Computed values

HfNbZn2 (P4/mmm), tantalum atom occupying a hafnium lattice site, 1 in 8 by r2SCAN -> DOS near EF (about ±0.4 eV) 0.545 states/eV per atom
TaNb2W3(110) slab (P4/mmm), 9.1 Å film by LDA -> DOS near EF (about ±0.2 eV) 0.807 states/eV per atom